Computed values

| formula | symmetry | case | method | remark | result | experiment |
|---|---|---|---|---|---|---|
| BaRu2GeAs | I4mm | - | HISS | - | calculated energy band gap 0.0 eV | - |
| TiSTe | P-6m2, hexagonal | - | HSE06+D3(BJ) | - | density of states within about 0.2 eV of the Fermi energy 0.426 states/eV per atom; spin polarisation near the Fermi level 14.46 %; maximum atom-resolved spin moment 0.089 Bohr magnetons | - |
| 3C-silicon carbide | F-43m, cubic | +1% biaxial strain in the (111) plane | r2SCAN | - | calculated energy band gap 1.7 eV | unstrained SiC (3C, F-43m): band gap 2.2 eV (bulk) |
| LuScB2O6 | R-3 | - | HSE06+BSE | doubtful | ground-state direct-exciton binding energy 0.986 eV; spectral position of the lowest-energy bright exciton 5.603 eV; real part of the complex refractive index at 589 nm with excitonic effects 1.915 | - |
| LaCuSnS3 | P21/m, monoclinic | - | r2SCAN | doubtful: it relaxed to a cell whose proportions differ from the given one's by over 8% | shear sound speed (polycrystalline) 1.873 km/s; Debye temperature from elastic constants 213.7 K | - |
| PbTe3 | P4/mmm, tetragonal | - | WC | doubtful | density of states within about 0.2 eV of the Fermi energy 0.454 states/eV per atom; Fermi-surface average of v_F 10.07 10⁵ m/s | - |
| ordered Hf0.5Ti0.5Fe2 | F-43m, cubic | - | r2SCAN | doubtful; without LO-TO splitting | maximum zone-center phonon frequency (no LO-TO splitting) 379 cm^-1 | - |
| V4NbC4 | I4/m, tetragonal | - | HSE06 | - | enthalpy of formation -0.6 eV per atom | - |